Simulation summary

Calculations on NH2 adsorbed on Ge(111), with one H on each top Ge atom (coverage 0.80 per nm², intact) with r2SCAN+rVV10 (remark: at best metastable, as a reacted form is lower in r2SCAN+rVV10; a bond of the surface opens) yield a closest bonding distance of adsorbate N to surface Ge of 1.90 Å and a largest Δr(N–H) upon adsorption of -0.010 Å.